DFT results

formula  space group  method  incompressibility [GPa]
InSc3  Pm-3m, cubic  r²SCAN  64